DFT results

DFT-r2SCAN run on ZrNbCB (P4/mmm) finished: basal-plane resistivity due to electron-phonon scattering at 300 K = 32.64 micro-ohm cm, ρc (phonon-limited, 300 K) = 29.83 micro-ohm cm, electron-phonon mass enhancement parameter λ = 0.397, average distance an electron travels between collisions at 300 K = 11.62 nm
r2SCAN+rVV10 run on Ti₃Co (Immm, #71), +4.5% shear strain between [100] and [001] finished: calculated band gap = 0.00 eV [experiment: unstrained Ti3Co (phase not stated): band gap 0 eV (a metal, no gap)]
WC run on ordered CsMg₀.₅Cd₀.₅As₀.₂₅P₀.₇₅ (Fmm2, #42) (remark: doubtful: it includes the strain energy of another functional's geometry) finished: formation energy per atom = -0.65 eV atom⁻¹
rMS-RPBEl run on Na₂HfF₆ (sodium hexafluorohafnate) (P3̄1m, #162) finished: calculated band gap = 8.03 eV
DFT-r2SCAN run on La₂CSe (P6₃/mmc, #194) (remark: doubtful: the gap is so narrow that the bands may be inverted) finished: electron effective mass m* = 0.24 m_e
DFT (LDA) run on BaCaScTaO6 (F-43m) (remark: doubtful) finished: mh* (harmonic average over directions) = 1.260 m_e
DFT (LDA) run on Ca₂AgO₆I (R3, #146) (remark: doubtful: it includes the strain energy of another functional's geometry) finished: formation energy per atom = -1.89 eV atom⁻¹
DFT-PBEsol run on In₂Al₅As₄Sb₃ (R3m, #160) finished: compression modulus = 57 GPa